Calculated properties

1. Sc₂Ni in Fd-3m: PET-OMat-S+D3(BJ) (machine-learned potential) E_f -0.4 eV per atom
2. Mn₅B₂Ga in I4/mcm: LDA (remark: doubtful: it includes the strain energy of another functional's geometry) E_f -0.2 eV per atom
3. ordered Zr₀.₅Ti₀.₅NbMn₄ in P3m1: MACE-MPA-0 (machine-learned potential) E_f -0.2 eV per atom
4. LaYRuPd in F-43m: PBEsol E_f -0.4 eV per atom
5. MgPtNiAl in F-43m: r2SCAN+rVV10 E_f -0.7 eV per atom
6. PdPtSe₄ in P2₁/c: LDA+SOC (remark: doubtful: it includes the strain energy of another functional's geometry) E_f -0.3 eV per atom
7. Rb2PtTe2 in Immm: HSE06 (remark: doubtful: it includes the strain energy of another functional's geometry) E_f -1.0 eV per atom
8. γ′-Ni3Al in Pm-3m: MACE-MPA-0 (machine-learned potential) E_f -0.4 eV per atom; vs experimental value: formation enthalpy -153 kJ/mol (298 K, Knudsen effusion mass spectrometry)
9. GeTe₂ in I-42d: BEEF-vdW (remark: doubtful: it includes the strain energy of another functional's geometry) E_f 0.0 eV per atom
10. Ti₄In₃ in P6₃/m: LDA (remark: doubtful: it includes the strain energy of another functional's geometry) E_f -0.1 eV per atom
11. BaSrPd2Te2 in Pc: MACE-MPA-0 (machine-learned potential) E_f -1.2 eV per atom
12. LaRuSn3 in I4mm: r2SCAN E_f -0.5 eV per atom
13. Zr₃GaSe in Cmcm: r2SCAN E_f -0.8 eV per atom
14. FeMn₂Co₃Pt₄ in Amm2: PBEsol E_f 0.0 eV per atom
15. Ti₂Co₃Ir₂Pt in C2/m: SOGGA E_f -0.5 eV per atom
16. AlB2AsPSb in Cm: PET-OMAD-S (machine-learned potential) E_f 0.1 eV per atom
17. BaCrP₂O₇ in P-1: r2SCAN E_f -2.7 eV per atom
18. MgYCu2 in Fm-3m: rev-vdW-DF2 (remark: doubtful: it includes the strain energy of another functional's geometry) E_f -0.2 eV per atom
19. ScPdSn in P-62m: WC E_f -0.9 eV per atom
20. La4CoTe2 in I4/mmm: r2SCAN+rVV10 (remark: doubtful: it includes the strain energy of another functional's geometry) E_f -1.0 eV per atom
21. FeAl₆Si₂ in P-62m: r2SCAN E_f 0.0 eV per atom
22. Sr₃Cu₃Zn₈ in Immm: PBEsol E_f -0.1 eV per atom
23. V₃Si₄Ge₂ in C2: r2SCAN E_f -0.3 eV per atom
24. MnNiN2 in I-42d: HSE06 (remark: doubtful: it includes the strain energy of another functional's geometry) E_f 0.6 eV per atom